First-principles data

compound	space group	case	theory	remark	⁸⁹Y isotropic hyperfine coupling constant [MHz]	⁸⁹Y uniaxial hyperfine constant (A∥ − a_iso)/2 [MHz]
cubic Y2O3	Ia-3	interstitial hydrogen atom, charge 0, spin 1/2, about C3 symmetry, nucleus: Y with 6 O at 2.27 to 2.29 Å, 4.38 Å from the atom with the most spin, mean of 3 alike	HSE06	this charge is never the stable one; the isotropic part lacks core polarization	-2.79	-0.43